Simulation summary

At the r2SCAN+rVV10 level, rhombohedral NiMnO<sub>2</sub> (space group R-3m, #166) shows an enthalpy of formation of -1.6 eV per atom. According to r2SCANh, tetragonal LiTlS<sub>2</sub> (space group I-42d, #122) has an enthalpy of formation of -0.8 eV per atom. According to r²SCAN, hexagonal ScBeSi (space group P-6m2, #187) has an enthalpy of formation of -0.6 eV per atom. At the GGA-PBE level, rhombohedral CsIrTe<sub>2</sub> (space group R-3m, #166) shows an enthalpy of formation of -0.5 eV per atom.